Relaxed structures from a DFT study of interstitial H in amorphous In-W-Zn oxide (In:W:Zn = 3:1:2)

They can include metastable forms and reference structures, such as a clean host or a free molecule. Learned potentials proposed many of the starting structures, and made any amorphous part.

A periodic cell (HIn30O95W10Zn20, charge -1), relaxed in r2SCAN:
156
Lattice="12.6643 0 0 0 12.6643 0 0 0 12.6643" pbc="T T T"
O 4.253 3.374 0.094
O 6.952 4.027 0.108
W 2.558 2.712 0.247
O 1.89 4.467 0.228
O 10.322 9.025 0.229
O 3.292 0.909 0.368
O 5.34 11.582 0.406
In 1.958 11.931 0.368
Zn 5.212 0.836 0.472
In 7.909 1.948 0.601
W 4.775 7.643 0.697
O 8.057 10.139 0.781
In 8.062 5.669 0.867
Zn 11.191 0.615 1.056
O 0.439 10.375 1.155
Zn 0.306 5.164 1.258
O 4.178 5.978 1.444
O 3.207 8.546 1.546
O 9.414 4.245 1.633
In 1.107 8.321 1.572
O 1.779 2.326 1.811
In 5.461 4.065 1.8
O 8.408 7.535 1.761
W 9.388 9.021 1.848
O 6.033 1.94 1.917
O 12.197 3.498 1.95
In 6.312 10.405 1.901
O 5.746 8.197 2.192
O 10.088 1.771 2.342
O 1.188 6.409 2.375
O 2.265 11.872 2.476
O 12.285 0.325 2.609
O 6.918 5.324 2.639
W 10.623 3.43 2.696
O 10.7 8.201 2.822
Zn 3.148 10.082 2.836
O 9.967 10.741 2.78
In 0.282 11.079 3.116
O 7.408 12.097 3.099
In 3.022 5.822 3.201
O 7.939 9.485 3.232
O 3.891 3.87 3.252
O 11.029 5.523 3.294
In 2.422 1.117 3.402
O 4.869 10.554 3.403
O 1.412 9.286 3.503
In 6.761 7.068 3.695
In 6.239 1.056 3.82
W 8.739 11.159 4.134
O 4.231 0.921 4.312
W 10.649 6.815 4.439
O 10.907 3.108 4.509
O 4.781 6.221 4.467
In 11.705 0.889 4.576
O 8.893 7.088 4.57
O 6.653 2.903 4.727
O 9.595 12.608 4.682
O 1.086 1.672 4.828
O 12.085 11.439 4.913
In 4.996 4.139 5.053
O 2.077 6.414 5.137
Zn 1.2 8.133 5.054
O 11.865 8.069 5.056
In 5.324 9.708 5.193
O 7.078 10.979 5.365
O 6.484 8.05 5.517
O 9.402 9.951 5.49
O 2.042 11.572 5.587
O 10.835 5.776 5.941
O 3.455 8.882 5.937
Zn 3.873 6.949 6.049
O 6.358 0.615 6.114
Zn 1.593 4.879 6.11
Zn 4.298 0.446 6.161
In 11.484 9.985 6.171
O 3.349 4.115 6.35
Zn 8.185 8.627 6.298
O 11.823 1.416 6.645
In 10.898 3.577 6.577
O 4.463 11.099 6.626
O 9.339 2.184 6.704
In 7.31 2.537 6.707
O 1.044 9.267 6.77
W 2.595 10.463 6.783
In 1.24 1.78 6.923
O 6.115 4.371 6.982
O 0.354 3.814 7.095
W 6.883 11.682 7.182
O 3.224 1.352 7.378
O 8.442 7.21 7.593
O 8.495 12.172 7.615
O 11.062 8.59 7.701
O 6.984 9.899 7.679
In 10.268 0.651 7.838
O 4.504 6.468 7.802
O 11.232 11.343 7.84
In 6.683 6.212 7.948
O 0.142 6.175 8.063
In 10.389 6.578 8.055
O 10.013 4.569 8.213
In 4.248 4.239 8.255
O 2.106 11.133 8.364
O 5.858 12.343 8.499
O 7.574 2.284 8.74
In 0.265 8.268 8.759
O 2.196 3.845 8.891
O 1.147 1.046 9.013
Zn 10.403 9.97 9.013
W 0.647 4.689 9.087
Zn 8.634 3.806 9.287
In 0.177 11.864 9.309
In 3.186 1.204 9.479
O 4.757 2.576 9.493
O 2.171 8.213 9.466
O 6.305 7.648 9.577
Zn 7.126 9.38 9.558
O 11.226 0.699 9.666
O 7.023 4.929 9.708
In 4.166 7.455 9.681
O 12.152 3.625 9.909
In 6.721 0.875 9.95
O 11.182 7.284 9.981
O 4.439 9.63 9.966
O 12.21 9.963 10.007
O 4.256 5.237 10.277
O 9.032 9.545 10.268
O 8.549 0.106 10.526
O 1.151 5.73 10.485
O 4.228 12.404 10.614
Zn 0.065 1.625 10.723
O 6.597 10.844 10.795
Zn 7.142 6.518 10.881
In 5.698 3.755 11.036
O 9.339 3.353 11.071
Zn 10.05 1.032 11.228
Zn 9.774 7.929 11.219
O 1.886 2.244 11.297
Zn 2.141 8.816 11.316
W 4.757 10.787 11.303
Zn 12.293 6.717 11.461
O 0.575 12.141 11.49
H 8.652 3.757 11.624
Zn 2.841 5.527 11.591
O 6.224 1.727 11.713
O 8.814 6.41 11.741
In 8.582 11.114 11.728
O 3.48 7.367 11.805
Zn 11.071 3.811 11.887
O 2.968 10.435 12.005
In 11.95 10.389 12.089
O 11.485 1.936 12.235
O 0.482 8.285 12.221
O 10.475 11.869 12.446
O 6.094 6.655 12.543
O 5.252 9.185 12.455
O 11.64 5.418 12.612

A periodic cell (HIn30O95W10Zn20, charge -1), relaxed in HSE06:
156
Lattice="12.6643 0 0 0 12.6643 0 0 0 12.6643" pbc="T T T"
O 4.248 3.361 0.082
O 6.926 4.051 0.096
O 10.308 9.039 0.249
W 2.553 2.719 0.259
O 1.92 4.475 0.262
O 3.27 0.911 0.355
Zn 5.199 0.856 0.449
O 5.341 11.594 0.397
In 1.958 11.929 0.356
In 7.912 1.967 0.564
W 4.776 7.653 0.708
O 8.052 10.166 0.795
In 8.055 5.666 0.884
Zn 11.176 0.626 1.068
O 0.437 10.364 1.156
Zn 0.313 5.156 1.275
O 4.18 6 1.454
O 3.208 8.552 1.54
In 1.126 8.317 1.567
O 9.414 4.282 1.696
O 8.391 7.558 1.731
O 1.807 2.331 1.831
In 5.457 4.07 1.781
O 6.03 1.953 1.901
W 9.364 9.027 1.856
In 6.305 10.418 1.894
O 12.187 3.501 1.99
O 5.74 8.197 2.197
O 10.086 1.798 2.358
O 1.21 6.416 2.375
O 2.244 11.874 2.462
O 12.264 0.308 2.622
O 6.897 5.334 2.632
W 10.618 3.441 2.726
O 10.648 8.208 2.842
Zn 3.14 10.091 2.827
O 9.953 10.751 2.785
In 0.277 11.068 3.107
O 7.406 12.112 3.127
In 3.034 5.824 3.204
O 7.931 9.505 3.222
O 3.923 3.897 3.254
O 11.051 5.54 3.322
In 2.421 1.098 3.401
O 4.869 10.545 3.388
O 1.404 9.28 3.492
In 6.731 7.062 3.699
In 6.24 1.082 3.797
W 8.74 11.166 4.13
O 4.24 0.907 4.273
W 10.625 6.817 4.447
O 10.886 3.12 4.529
O 4.789 6.219 4.477
O 8.871 7.055 4.549
In 11.728 0.864 4.582
O 6.653 2.895 4.745
O 9.597 12.597 4.688
O 1.098 1.635 4.835
O 12.09 11.414 4.907
Zn 1.174 8.112 5.035
In 5.021 4.154 5.052
O 2.088 6.409 5.133
O 11.837 8.073 5.053
In 5.328 9.743 5.185
O 7.084 10.992 5.378
O 6.469 8.084 5.483
O 9.394 9.954 5.481
O 2.057 11.529 5.564
O 10.808 5.797 5.949
O 3.48 8.89 5.946
Zn 4.297 0.431 6.122
O 6.358 0.62 6.121
Zn 1.621 4.854 6.098
Zn 3.884 6.958 6.053
In 11.466 9.981 6.168
O 3.382 4.114 6.342
Zn 8.153 8.64 6.3
O 11.829 1.404 6.63
In 10.892 3.589 6.588
O 4.465 11.102 6.626
In 7.318 2.532 6.713
O 9.35 2.195 6.763
O 1.062 9.245 6.761
W 2.595 10.441 6.768
In 1.228 1.778 6.927
O 6.133 4.377 6.983
O 0.346 3.811 7.077
W 6.889 11.703 7.182
O 3.202 1.323 7.337
O 8.429 7.211 7.587
O 8.493 12.199 7.602
O 11.081 8.584 7.704
O 6.996 9.93 7.685
In 10.298 0.625 7.817
O 4.52 6.468 7.809
O 11.245 11.327 7.841
In 6.691 6.197 7.973
O 0.135 6.172 8.073
In 10.373 6.592 8.061
In 4.252 4.256 8.248
O 10.006 4.59 8.207
O 2.099 11.116 8.337
O 5.883 12.359 8.507
O 7.537 2.303 8.745
O 2.191 3.889 8.845
In 0.273 8.265 8.757
O 1.187 1.028 9.024
Zn 10.424 9.95 9.029
W 0.646 4.699 9.081
Zn 8.641 3.799 9.29
In 0.196 11.854 9.322
In 3.234 1.152 9.416
O 4.708 2.597 9.474
O 2.17 8.191 9.47
O 11.261 0.685 9.635
O 6.305 7.638 9.582
Zn 7.116 9.378 9.56
O 7.015 4.921 9.715
In 4.171 7.445 9.687
O 12.158 3.617 9.867
In 6.791 0.855 9.954
O 11.174 7.287 9.985
O 4.445 9.615 10.001
O 12.224 9.959 10.015
O 4.261 5.24 10.274
O 9.03 9.536 10.274
O 8.583 0.062 10.52
O 1.146 5.705 10.49
O 4.216 12.375 10.6
Zn 0.07 1.653 10.695
O 6.592 10.841 10.81
Zn 7.121 6.496 10.898
In 5.685 3.736 11.014
O 9.311 3.399 11.089
Zn 10.113 0.934 11.224
Zn 9.764 7.92 11.236
O 1.845 2.282 11.34
Zn 2.152 8.811 11.319
W 4.759 10.784 11.314
Zn 12.292 6.71 11.464
O 0.573 12.111 11.494
H 8.636 3.853 11.608
Zn 2.849 5.53 11.596
O 6.216 1.728 11.671
In 8.585 11.084 11.731
O 8.793 6.412 11.767
O 3.495 7.371 11.807
Zn 11.046 3.798 11.897
O 2.976 10.441 12.015
In 11.957 10.377 12.098
O 11.479 1.924 12.223
O 0.49 8.278 12.23
O 10.479 11.851 12.44
O 5.247 9.2 12.484
O 11.662 5.395 12.611
O 6.079 6.68 12.554

A periodic cell (In30O95W10Zn20), relaxed in r2SCAN:
155
Lattice="12.6643 0 0 0 12.6643 0 0 0 12.6643" pbc="T T T"
O 4.236 3.437 0.114
O 6.885 4.155 0.062
In 7.941 2.29 0.168
O 1.856 4.515 0.177
O 10.346 8.995 0.242
W 2.533 2.78 0.251
In 1.99 12.015 0.33
O 5.44 11.683 0.401
Zn 5.254 0.93 0.51
O 3.338 0.987 0.586
W 4.764 7.687 0.71
In 8.008 5.785 0.793
O 8.098 10.144 0.818
Zn 11.219 0.595 0.857
O 0.494 10.405 1.089
Zn 0.229 5.148 1.306
O 4.162 6.056 1.425
In 1.141 8.336 1.535
O 3.225 8.671 1.466
O 9.625 1.92 1.655
O 6.366 1.988 1.805
O 1.662 2.401 1.779
O 11.992 3.429 1.792
In 5.495 4.057 1.774
O 8.366 7.579 1.788
O 9.347 4.573 1.893
W 9.435 9.012 1.862
In 6.336 10.42 1.893
O 5.728 8.218 2.201
O 1.242 6.407 2.303
O 12.027 0.344 2.547
W 10.419 3.33 2.527
O 2.18 11.947 2.466
O 6.86 5.377 2.563
O 10.71 8.107 2.814
Zn 3.113 10.175 2.843
O 10.007 10.673 2.829
In 0.211 11.124 3.019
O 7.458 12.098 3.108
O 3.912 3.832 3.196
In 3.039 5.799 3.201
In 2.51 1.217 3.31
O 11.282 5.434 3.348
O 7.941 9.491 3.263
O 1.391 9.316 3.45
O 4.866 10.589 3.371
In 6.832 7.084 3.67
In 6.392 1.129 3.774
O 4.345 0.975 4.177
W 8.738 11.121 4.176
O 10.659 2.889 4.297
W 10.706 6.706 4.416
O 4.805 6.182 4.451
O 8.936 6.911 4.463
In 11.734 0.859 4.556
O 9.626 12.557 4.734
O 1.114 1.643 4.753
O 6.692 2.92 4.785
O 12.138 11.418 4.88
In 5.006 4.112 5.043
Zn 1.216 8.15 4.99
O 2.098 6.439 5.103
O 11.885 7.986 5.057
In 5.374 9.728 5.145
O 7.12 11 5.403
O 6.513 8.056 5.484
O 9.411 9.905 5.521
O 2.112 11.554 5.511
O 3.514 8.897 5.909
Zn 4.311 0.458 6.019
O 10.812 5.674 5.961
Zn 3.921 6.966 6.009
O 6.391 0.624 6.119
Zn 1.55 4.932 6.084
In 11.513 9.926 6.105
O 3.307 4.116 6.293
Zn 8.161 8.647 6.355
O 11.815 1.468 6.58
In 10.816 3.553 6.551
O 4.522 11.136 6.575
O 9.282 2.152 6.661
O 1.081 9.277 6.722
W 2.636 10.464 6.732
In 1.252 1.836 6.856
In 7.267 2.516 6.864
O 0.313 3.831 7.042
O 6.09 4.324 7.023
W 6.804 11.709 7.231
O 3.218 1.315 7.269
O 8.454 7.184 7.567
In 10.248 0.57 7.663
O 11.08 8.554 7.666
O 6.895 9.913 7.683
O 11.25 11.313 7.739
O 4.535 6.476 7.77
O 8.41 12.147 7.81
In 6.715 6.168 7.948
O 0.13 6.179 8.019
In 10.384 6.523 8.055
In 4.182 4.286 8.209
O 9.928 4.508 8.271
O 2.152 11.167 8.307
O 5.763 12.439 8.499
In 0.298 8.253 8.709
O 2.155 3.836 8.849
O 7.678 2.117 8.906
O 1.16 1.058 8.965
Zn 10.426 9.938 8.951
W 0.62 4.691 9.057
In 0.187 11.86 9.214
In 3.261 1.135 9.36
O 4.704 2.631 9.406
O 2.227 8.277 9.414
O 11.139 0.623 9.539
O 6.344 7.671 9.537
Zn 8.675 3.723 9.562
In 4.212 7.505 9.642
Zn 7.077 9.463 9.586
O 7.038 4.903 9.712
O 12.137 3.622 9.885
O 12.25 9.96 9.92
O 11.186 7.301 9.963
O 4.607 9.697 9.986
In 6.764 0.697 10.11
O 4.218 5.294 10.244
O 9.042 9.634 10.248
O 1.134 5.756 10.435
Zn 0.171 1.575 10.665
O 6.717 11.112 10.72
O 4.264 12.469 10.682
Zn 7.149 6.527 10.838
Zn 10.108 1.215 11.014
In 5.621 3.799 10.954
Zn 9.779 7.987 11.178
O 1.981 2.193 11.31
O 9.292 3.113 11.336
Zn 2.169 8.859 11.27
W 4.8 10.831 11.371
O 0.653 12.132 11.402
Zn 12.271 6.712 11.454
O 8.381 0.517 11.564
Zn 2.81 5.613 11.561
O 6.131 1.848 11.678
O 8.826 6.466 11.689
O 3.515 7.448 11.767
In 8.665 11.126 11.797
Zn 11.046 3.79 11.854
In 12.04 10.336 12.009
O 3.014 10.498 11.964
O 11.634 1.905 12.131
O 0.51 8.296 12.171
O 10.586 11.777 12.351
O 6.093 6.764 12.497
O 5.338 9.299 12.486
O 11.626 5.399 12.589
